Relaxed structures from a DFT study of Cd on Ga's site next to Si on Ga's site in GaN (P63mc)

They can include metastable forms, forms that only their symmetry keeps from distorting, and reference structures, such as a clean host or a free molecule. Many lattices were held, and may come from another functional. Learned potentials proposed many of the starting structures, and made any amorphous part.

A supercell with the defect (1 Cd, 34 Ga, 36 N and 1 Si atoms), relaxed in r2SCAN:
72
Lattice="-7.9599 2.7574 5.1846 7.9599 -2.7574 5.1846 4.7759 8.2721 5.1846" pbc="T T T"
N -0.015 1.829 1.955
Ga -1.607 0.914 2.602
Ga 1.582 0.927 2.598
N 6.331 -1.846 4.541
N -3.011 3.58 4.465
N 0.045 3.671 4.543
N -1.611 0.89 4.552
N 1.575 0.913 4.553
N 4.79 0.909 4.587
N 3.205 3.708 4.581
Ga 4.751 -0.931 5.185
Ga -3.188 1.847 5.185
Ga -0.017 1.835 5.183
Ga 3.18 1.843 5.179
Ga 6.391 1.821 5.184
Ga -1.563 4.575 5.179
Ga 1.603 4.605 5.191
Ga 4.806 4.574 5.196
Ga 3.193 7.36 5.188
N 6.354 7.355 6.964
N 4.754 -0.947 7.137
N -3.191 1.839 7.134
N -0.008 1.833 7.139
N 6.388 1.842 7.124
N -1.59 4.585 7.141
N 1.577 4.613 7.131
N 4.8 4.593 7.129
N 7.957 4.601 7.138
N 3.184 7.347 7.133
N -0.004 7.368 7.141
N 3.169 1.834 7.16
N -4.778 4.595 7.351
Ga 7.954 6.441 7.743
Ga -1.6 0.917 7.775
Ga 1.571 0.889 7.768
Ga 4.798 0.909 7.755
Ga 7.969 0.918 7.779
Ga -3.18 3.677 7.813
Ga 0.006 3.672 7.776
Ga 3.181 3.704 7.764
Ga 6.373 3.666 7.789
Ga 9.554 3.678 7.774
Ga -4.776 6.442 7.806
Ga -1.593 6.425 7.762
Ga 1.584 6.441 7.782
Ga 4.771 6.425 7.754
Ga -0.027 9.201 7.779
N 1.406 0.665 9.709
N 0.024 3.643 9.73
N 6.378 3.673 9.741
N 9.572 3.686 9.728
N 3.18 3.891 9.658
N -1.58 6.419 9.716
N 7.939 6.44 9.691
N 1.555 6.496 9.734
N 4.798 6.462 9.698
N -3.074 9.216 9.784
N -0.16 9.277 9.781
Ga -0.03 1.802 10.373
Cd 3.171 1.844 10.364
Ga 1.586 4.634 10.365
Ga 4.784 4.62 10.359
Ga 7.964 4.604 10.362
Ga 3.191 7.339 10.368
Ga -0.034 7.373 10.378
Ga 6.366 7.359 10.358
Si -1.638 10.098 10.354
N 1.595 4.602 12.323
N 4.777 4.604 12.33
N 3.198 7.342 12.333
N 6.362 7.338 12.294
Ga 4.792 6.433 12.964

A supercell with the defect (1 Cd, 34 Ga, 36 N and 1 Si atoms), relaxed in HSE06:
72
Lattice="-7.9599 2.7574 5.1846 7.9599 -2.7574 5.1846 4.7759 8.2721 5.1846" pbc="T T T"
N -0.014 1.829 1.955
Ga -1.606 0.914 2.601
Ga 1.583 0.93 2.598
N 6.331 -1.846 4.541
N -3.011 3.581 4.466
N 0.045 3.671 4.544
N -1.61 0.891 4.552
N 1.576 0.912 4.553
N 4.79 0.909 4.587
N 3.205 3.708 4.582
Ga 4.752 -0.93 5.184
Ga -3.185 1.849 5.185
Ga -0.015 1.835 5.182
Ga 3.18 1.843 5.179
Ga 6.39 1.82 5.185
Ga -1.563 4.574 5.178
Ga 1.603 4.605 5.191
Ga 4.806 4.574 5.197
Ga 3.191 7.362 5.188
N 6.354 7.355 6.965
N 4.754 -0.947 7.137
N -3.19 1.839 7.134
N -0.008 1.833 7.139
N 6.388 1.842 7.125
N -1.59 4.586 7.142
N 1.577 4.612 7.132
N 4.799 4.593 7.129
N 7.958 4.6 7.138
N 3.183 7.348 7.133
N -0.005 7.368 7.141
N 3.169 1.833 7.161
N -4.778 4.596 7.352
Ga 7.957 6.439 7.742
Ga -1.599 0.917 7.774
Ga 1.571 0.888 7.766
Ga 4.798 0.908 7.757
Ga 7.969 0.918 7.778
Ga -3.181 3.678 7.813
Ga 0.006 3.672 7.775
Ga 3.18 3.703 7.765
Ga 6.373 3.666 7.788
Ga 9.555 3.677 7.773
Ga -4.775 6.442 7.806
Ga -1.593 6.425 7.762
Ga 1.583 6.441 7.781
Ga 4.769 6.424 7.753
Ga -0.028 9.201 7.776
N 1.408 0.667 9.71
N 0.023 3.643 9.731
N 6.378 3.673 9.74
N 9.572 3.687 9.728
N 3.179 3.888 9.66
N -1.581 6.419 9.718
N 7.94 6.44 9.691
N 1.555 6.495 9.734
N 4.797 6.463 9.698
N -3.075 9.216 9.784
N -0.158 9.276 9.781
Ga -0.031 1.801 10.373
Cd 3.173 1.842 10.366
Ga 1.588 4.632 10.364
Ga 4.781 4.62 10.358
Ga 7.963 4.604 10.361
Ga 3.19 7.341 10.366
Ga -0.034 7.37 10.378
Ga 6.365 7.359 10.356
Si -1.638 10.098 10.354
N 1.595 4.602 12.324
N 4.777 4.604 12.331
N 3.198 7.343 12.333
N 6.362 7.338 12.294
Ga 4.793 6.434 12.961

A supercell with the defect (1 Cd, 34 Ga, 36 N and 1 Si atoms), relaxed in PBEsol:
72
Lattice="-7.9599 2.7574 5.1846 7.9599 -2.7574 5.1846 4.7759 8.2721 5.1846" pbc="T T T"
N -0.015 1.83 1.955
Ga -1.606 0.914 2.602
Ga 1.582 0.929 2.599
N 6.331 -1.845 4.54
N -3.014 3.582 4.466
N 0.044 3.672 4.543
N -1.61 0.891 4.551
N 1.575 0.914 4.553
N 4.79 0.909 4.586
N 3.205 3.707 4.58
Ga 4.752 -0.931 5.185
Ga -3.187 1.847 5.185
Ga -0.017 1.835 5.182
Ga 3.18 1.843 5.179
Ga 6.389 1.821 5.185
Ga -1.564 4.575 5.18
Ga 1.603 4.604 5.192
Ga 4.805 4.573 5.197
Ga 3.191 7.361 5.188
N 6.354 7.355 6.972
N 4.754 -0.946 7.136
N -3.19 1.839 7.134
N -0.008 1.834 7.138
N 6.387 1.842 7.124
N -1.59 4.586 7.141
N 1.577 4.612 7.131
N 4.799 4.593 7.129
N 7.958 4.6 7.138
N 3.184 7.347 7.133
N -0.004 7.367 7.14
N 3.17 1.834 7.157
N -4.778 4.596 7.347
Ga 7.957 6.439 7.745
Ga -1.599 0.918 7.775
Ga 1.572 0.892 7.766
Ga 4.797 0.909 7.756
Ga 7.968 0.918 7.78
Ga -3.18 3.677 7.812
Ga 0.006 3.673 7.776
Ga 3.181 3.702 7.765
Ga 6.373 3.666 7.789
Ga 9.555 3.677 7.774
Ga -4.775 6.443 7.805
Ga -1.593 6.425 7.763
Ga 1.584 6.44 7.782
Ga 4.77 6.424 7.756
Ga -0.026 9.201 7.777
N 1.409 0.676 9.707
N 0.022 3.645 9.73
N 6.378 3.673 9.74
N 9.571 3.686 9.728
N 3.179 3.885 9.66
N -1.581 6.419 9.716
N 7.94 6.439 9.692
N 1.557 6.494 9.734
N 4.797 6.46 9.699
N -3.08 9.214 9.781
N -0.152 9.273 9.778
Ga -0.031 1.805 10.374
Cd 3.173 1.842 10.367
Ga 1.587 4.63 10.366
Ga 4.782 4.618 10.36
Ga 7.963 4.603 10.362
Ga 3.191 7.339 10.367
Ga -0.033 7.37 10.378
Ga 6.365 7.359 10.358
Si -1.636 10.099 10.354
N 1.595 4.601 12.323
N 4.777 4.604 12.329
N 3.198 7.343 12.332
N 6.362 7.339 12.295
Ga 4.792 6.434 12.962

A supercell with the defect (1 Cd, 34 Ga, 36 N and 1 Si atoms), relaxed in RPBE:
72
Lattice="-7.9599 2.7574 5.1846 7.9599 -2.7574 5.1846 4.7759 8.2721 5.1846" pbc="T T T"
N -0.016 1.83 1.955
Ga -1.607 0.914 2.603
Ga 1.58 0.926 2.597
N 6.33 -1.845 4.54
N -3.013 3.581 4.464
N 0.045 3.671 4.544
N -1.613 0.889 4.553
N 1.574 0.914 4.552
N 4.79 0.909 4.587
N 3.205 3.71 4.58
Ga 4.75 -0.931 5.185
Ga -3.191 1.847 5.185
Ga -0.019 1.835 5.182
Ga 3.179 1.844 5.176
Ga 6.392 1.82 5.183
Ga -1.564 4.575 5.18
Ga 1.603 4.606 5.191
Ga 4.808 4.573 5.196
Ga 3.195 7.36 5.188
N 6.354 7.356 6.964
N 4.753 -0.947 7.137
N -3.191 1.839 7.133
N -0.008 1.833 7.138
N 6.388 1.843 7.123
N -1.59 4.585 7.141
N 1.577 4.612 7.131
N 4.801 4.592 7.129
N 7.958 4.601 7.139
N 3.185 7.347 7.133
N -0.003 7.368 7.141
N 3.169 1.834 7.157
N -4.778 4.595 7.351
Ga 7.954 6.441 7.743
Ga -1.6 0.917 7.774
Ga 1.573 0.891 7.767
Ga 4.796 0.91 7.753
Ga 7.968 0.918 7.78
Ga -3.179 3.676 7.812
Ga 0.007 3.672 7.776
Ga 3.181 3.702 7.763
Ga 6.374 3.666 7.791
Ga 9.554 3.678 7.774
Ga -4.776 6.444 7.804
Ga -1.592 6.424 7.761
Ga 1.585 6.441 7.783
Ga 4.772 6.424 7.755
Ga -0.027 9.201 7.781
N 1.406 0.667 9.709
N 0.025 3.643 9.73
N 6.379 3.672 9.742
N 9.573 3.687 9.727
N 3.18 3.89 9.659
N -1.579 6.418 9.715
N 7.938 6.44 9.69
N 1.555 6.497 9.735
N 4.799 6.461 9.697
N -3.073 9.214 9.784
N -0.159 9.277 9.782
Ga -0.03 1.803 10.374
Cd 3.169 1.843 10.365
Ga 1.585 4.633 10.366
Ga 4.785 4.619 10.361
Ga 7.965 4.605 10.363
Ga 3.192 7.337 10.368
Ga -0.034 7.373 10.378
Ga 6.366 7.36 10.359
Si -1.637 10.098 10.355
N 1.594 4.602 12.323
N 4.777 4.604 12.33
N 3.199 7.342 12.334
N 6.363 7.339 12.294
Ga 4.793 6.434 12.966
